DFT results

According to PBEsol+DMFT, RhCuO3 in C2/m (on the lattice of CoCuO3) has a largest lasting moment of a d shell in the paramagnet of 0.482 μB, a largest instantaneous moment of a d shell of 1.289 μB and a mass enhancement of the quasiparticles of 1.970.

According to PBEsol+DMFT, orthorhombic Co1 Ir4 Ru3 in Amm2, orthorhombic has a largest lasting moment of a d shell in the paramagnet of 0.382 μB, a largest instantaneous moment of a d shell of 1.582 μB and a mass enhancement of the quasiparticles of 1.220.